First-principles data

monoclinic ZrLa2BaO6 (space group P21/c, no. 14), uniaxial strain ε = -3% along [010]; DFT-PBEsol; unit-cell parameter a 10.34 Å; lattice constant b 5.365 Å; unit-cell parameter c 6.047 Å; ρ_calc 5.967 g/cm³; average nearest-neighbor distance ⟨d_NN⟩ 2.208 Å; smallest first-neighbour distance of oxygen 2.081 Å